ωB97M-V//ωB97X-D3(BJ) run on gas-phase ion-pair formation e⁻ + Co(CO)2(NO)(NMe3) → Co(CO)2(NMe3)⁺ + NO⁻ + e⁻ (remark: not checked against measurements; spin-contaminated) finished: minimum energy thermochemically required for the reaction at 0 K = 7.19 eV
harmonic transition-state theory on r2SCAN+rVV10//rev-vdW-DF2 run on reaction Ni(iPr-dad)2* → Ni(iPr-dad)* + iPr-dad* on Ni/Si-terminated NiSi(111) precovered with 2.6 Si per nm², 1.54 nm² cell, iPr-dad: 1,4-diisopropyl-1,4-diazabutadiene (remark: the same calculation in rev-vdW-DF2 missed its lab check on clean surfaces' barriers; the saddle has no imaginary mode on a rigid slab; the surface itself rearranges; DFT didn't follow the whole path; may be too fast, as any rise to the separated fragments isn't counted) finished: log10 of the rate constant of the forward reaction in s⁻¹ at 200 °C = 7.8, log10 of the rate constant of the forward reaction in s⁻¹ at 300 °C = 8.6, log10 of the rate constant of the forward reaction in s⁻¹ at 400 °C = 9.1, log10 of the reactive sticking coefficient at 300 °C = 0.0
DFT-r2SCAN run on amorphous Ga-Zn oxide (Ga:Zn = 5:1), Ga atom (bonded to 6 O at 1.91 to 2.10 Å), defect-free, quenched sample 3 (remark: such values missed their lab check; a learned potential made the glass) finished: C_Q (e²qQ/h) of ⁷¹Ga = 16.7 MHz, EFG asymmetry parameter η = 0.32
r2SCAN ΔSCF on r2SCAN+rVV10 geometries run on adsorbate-free cubic-phase TaN(100) with structural distortion, Cl atom (in Cl2Ge; bonded to Ge, and to Ta of the surface; one of 2 alike) of reacted GeCl4 (split into Cl2Ge (on Ta) and 2 × Cl (on Ta)), adsorption density 0.65 nm⁻² (remark: not checked against measurements; the thin slab distorts; the surface is metastable, as it has a lower form; the slab is probably too thin, so it may be 0.4 eV off; other products may be lower) finished: Cl 2p3/2 binding energy shift relative to Cl bonded to Ge in gas-phase GeCl4 (work function of the adsorbate-free surface added) = -4.34 eV, Cl 2p3/2 BE shift, initial-state part (adsorbate-free surface WF added, reference: Cl bonded to Ge in gas-phase GeCl4) = -1.84 eV, electronic relaxation part of the work-function-corrected chlorine 2p3/2 XPS shift vs. Cl attached to Ge in GeCl4 vapour (Φ of the adsorbate-free surface added) = -2.50 eV
B3LYP-D4/C-PCM run on the first transition state in the aqueous cleavage of the Si-Ge bond of Si(GeH3)(OH)2-GeH3 (a cluster model of SiGe) by OH⁻, 4 further explicit waters, etchant at 1 mol/L, associative path; at this point: Si-O forms finished: length of the Si–Ge bond to the leaving group = 2.424 angstrom, abs(ν_imag) = 156 cm⁻¹, bond-forming Si–O distance = 2.443 angstrom, bond angle between the attacking and departing groups = 176 °
r2SCAN+rVV10 run on amorphous InGaZnO4 with a surface OH density of 6.9 nm⁻², band of the O-H stretch of hydrogen-bonded OH bonded to two Zn (one mode per cell) at the reacting site before the step O-H* + O-AlMe2* → (O)2AlMe* + CH4 (earlier: AlMe3 monomer binds at O-H and loses Me as CH4), cell area 1.2 nm² (remark: such values missed their lab check in r2SCAN+rVV10; one small patch, and a learned potential made the glass; noisy force constants; rough for a hydrogen-bonded group) finished: 0→1 transition wavenumber (Morse oscillator estimate) = 3372 cm⁻¹
PBEsol on HSE06 geometries run on rutile (TiO2), palladium substitutional on titanium, charge +1, spin 1/2, about C1 symmetry, nucleus: O with 2 Ti at 1.93 to 1.97 Å and 1 Pd at 1.96 Å, 3.89 Å from the atom with the most spin (remark: a lower, rearranged state exists) finished: isotropic ¹⁷O HFCC = -0.65 MHz, anisotropic ¹⁷O hyperfine coupling constant b (A∥ = a + 2b) = -11.5 MHz, ¹⁷O C_Q = -5.17 MHz, integrated spin magnetization in the atom's Voronoi volume = 0.063 electrons
transition-state theory on HSE06-D3(BJ)//r2SCAN+rVV10 with a ωB97M-V cluster correction run on a-SiO2 with 4.1 OH/nm², reaction O-H* + O-VCl3* → (O)2VCl2* + HCl (later ligand exchange; following O-H* + VCl4 → O-VCl3* + HCl; the grafted V is bonded to one O and one OH of the surface), 1.45 nm² surface cell (remark: r2SCAN+rVV10 missed its lab check on barriers; one patch of a glass that a learned potential made) finished: log10 of the rate constant in s⁻¹ at 100 °C = 1.3, log10 of the rate constant in s⁻¹ at 200 °C = 3.7, log10 of the rate constant in s⁻¹ at 300 °C = 5.3, log10 of the rate constant in s⁻¹ at 400 °C = 6.3
PBEsol on HSE06 geometries run on wurtzite AlN, calcium substitutional on aluminum next to a zinc substitutional on aluminum, charge -1, spin 1/2, about Cs symmetry, nucleus: Al with 4 N at 1.87 to 1.90 Å, 4.5 Å from the atom with the most spin, mean of 2 alike (remark: rough, as it's sensitive to the k-mesh; the isotropic part lacks core polarization) finished: ²⁷Al isotropic hyperfine coupling constant = 0.76 MHz, b(²⁷Al) = (A_∥ − A_iso)/2 = 1.29 MHz
binary-encounter-Bethe (BEB) theory on G0W0 levels//ωB97X-D3(BJ) run on gaseous GaH2(OtBu), name: (tert-butoxo)dihydridogallium (remark: not checked against measurements) finished: electron-impact total ionization cross section (TICS) at 12 eV = 0.391 Å², electron-impact total ionization cross section (TICS) at 15 eV = 1.99 Å², electron-impact total ionization cross section (TICS) at 20 eV = 5.86 Å², electron-impact total ionization cross section (TICS) at 30 eV = 11.4 Å², electron-impact total ionization cross section (TICS) at 50 eV = 16.0 Å², electron-impact total ionization cross section (TICS) at 70 eV = 17.1 Å²
DFT-r2SCAN run on single N atom inserted into amorphous Ru80P20, in one cell, at the highest saddle of the easiest endless path, with nearby atoms Ru 1.92, Ru 1.92, Ru 1.99, Ru 2.31, Ru 2.45 Å away (remark: a learned potential made the glass) finished: N Bader charge = -0.93 e, N partial volume (approx.) = 7.1 Å3, maximum host-atom displacement (P atom) = 0.29 angstrom
ωB97X-D3(BJ) run on reactant complex (RC) of RuOF4 + (CH3)3CNH2 → RuO((CH3)3CNH)F3 + HF, a gas-phase protolysis, spin-zero state finished: S − S(separated reactants) at 298 K and 1 bar = -177.4 J/(mol K), Hirshfeld group charge Q of the atoms originating from the first reactant = -0.32 e
r2SCAN+rVV10 run on aminated m-HfO2(001) surface with bridging NH2 and bridging OH coverages of 3.8 and 3.8 nm⁻², respectively, N atom (in C8H25HfN4; bonded to 2 C and Hf; one of 3 alike) of reacted Hf(NMe2)4 (turned into C8H25HfN4 (with H from the slab, on N and O)), adsorption density 0.95 nm⁻² (remark: the surface is metastable, as it has a lower form; other products may be lower) finished: shortest N–C bond length = 1.44 angstrom, N-C bond length (max) = 1.45 angstrom, d(N–Hf) = 2.08 angstrom, height along the surface normal, measured from the adsorbate-free slab's topmost heavy atom = 2.6 angstrom
DFT-r2SCAN run on amorphous Ga2O3, Ga atom (bonded to 4 O at 1.81 to 1.87 Å), pristine, quenched model 7 (remark: such values missed their lab check; a learned potential made the glass) finished: C_Q (e²qQ/h) of ⁷¹Ga = 9.6 MHz, EFG asymmetry parameter η = 0.69
RPBE//r2SCAN+rVV10 run on palladium (111) surface, bare before adsorption, with 5.1 × 10¹⁴ Br atoms/cm² adsorbed, reaction Br(g) → Br(surface), 0.79 nm² surface cell (remark: r2SCAN+rVV10 missed its lab check; its electronic state is in doubt; r2SCAN+rVV10's magnetism here may be an artefact) finished: average ΔE of reaction over the coverage range from zero to the present coverage = -2.33 eV
r2SCAN on r2SCAN+rVV10 geometries run on amorphous GeSe2, one CH4 molecule (remark: not checked against measurements; a learned potential made the glass; in some cells the gas only turns or shifts at the saddle, or the barrier is only a lower bound for its path, or a lower path may be missing) finished: median permeation activation energy E_P (5 cells, maximum along the most favorable pathway through the glass, measured from the free gas) = 1.10 eV
RPBE-D3//r2SCAN+rVV10 run on acetic acid adsorbed on Si(111), with one OH on each top Si atom, molecularly adsorbed at 0.87 per nm² (remark: not checked against measurements; an idealized termination) finished: electronic adsorption energy ΔE_ads, exothermic negative = -0.63 eV
HSE06-D3(BJ)//r2SCAN+rVV10 run on monolayer MoS2, with one top S in 16 missing, reaction ZnEt2 → ZnEt* + Et* (dissociative adsorption), 1.40 nm² surface cell (remark: not checked against measurements; a structure isn't fully relaxed) finished: reaction energy from separated reactants to product = -0.01 eV
PBEsol ΔSCF on r2SCAN+rVV10 geometries run on bare RuAl(110), surface Ru atom (bonded to H, 6 Al and 4 Ru; level with the adsorbate-free surface's top heavy atom) beside intact adsorbed (2,4-dimethylpentadienyl)(ethylcyclopentadienyl)ruthenium, coverage 1.00 per nm² (remark: its lab check passed, but had no case like this; partly dissociated, with a bond stretched by over 18%; its calibration, in a metal, may not carry over) finished: Ru 3d5/2 binding energy (referenced to the Fermi level, calibrated to one measured line) = 278.50 eV
r2SCAN on r2SCAN+rVV10 geometries run on bare GaN(10-10), surface N atom (bonded to 3 Ga, and to Al of the adsorbate; 0.1 Å above the adsorbate-free surface's top heavy atom) beside intact adsorbed AlMe2(OiPr), coverage 1.01 per nm² (remark: at best metastable, as a reacted form is lower) finished: Bader charge on N in the ground state = -1.74 e, N Bader charge (core-hole state, incl. hole charge) = -1.43 e
transition-state theory with Eckart tunneling on ωB97M-V//ωB97X-D3(BJ) run on the gas-phase protolysis Ta(CH3O)3Cl2 + CH3OH → Ta(CH3O)4Cl + HCl (remark: this method missed its lab check on rates; overstated, as the saddle lies below the reactants) finished: log10 P_rxn (per collision, T = 100 °C, high-pressure limit) = -4.7, log10 P_rxn (per collision, T = 200 °C, high-pressure limit) = -4.8, log10 P_rxn (per collision, T = 300 °C, high-pressure limit) = -4.9, log10 P_rxn (per collision, T = 400 °C, high-pressure limit) = -5.0
rev-vdW-DF2//r2SCAN+rVV10 run on CaF2(111) facet, ligand transfer F* + TiCl4 → Cl* + TiFCl3, which hands Cl to a top Ca atom (originally bonded to 7 F), 1.52 nm² surface cell (remark: not checked against measurements) finished: reactant adsorption energy before reaction (negative means binding) = -0.84 eV, reaction energy from the separated reactants to the separated products = -0.32 eV, ΔE_rxn (separated reactants → adsorbed products, before desorption) = -1.13 eV, product desorption energy = 0.81 eV
DFT-HSE06 run on rutile SnO2, niobium substitutional on tin next to a vacant tin site, defect charge -2, electron spin 1/2, point symmetry ~C1 finished: net unpaired spin on all niobium atoms combined = 0.00 electrons, net unpaired spin on all oxygen atoms combined = 1.01 electrons, net unpaired spin on all tin atoms combined = -0.01 electrons
DFT-PBEsol run on Be-substituted rocksalt MgO (8 Be_Mg per 16-f.u. cell), single SQS realization, relaxed to zero stress then held at constant strain, P1 symmetry, a ≤ b ≤ c in the pseudocubic frame, monodomain state at 0 K (remark: not checked against measurements; the rock-salt cell is probably only metastable; the rock-salt cell is far from its ideal form; r2SCAN+rVV10 misses the rise in permittivity seen in real (Be,Mg)O films) finished: dielectric constant along a between fields of ±1 MV/cm = 9.75, P_ind at 1 MV/cm along the less polarizable of +a and −a = 0.77 μC cm⁻², stored energy density ∫E dP from 0 to 1 MV/cm along a, in the stiffer sense = 0.39 J/cm³, induced polarization P_ind (1 MV/cm, E ∥ a, softer sense) = 0.78 μC cm⁻², stored energy density at 1 MV/cm along a (softer field polarity) = 0.39 J/cm³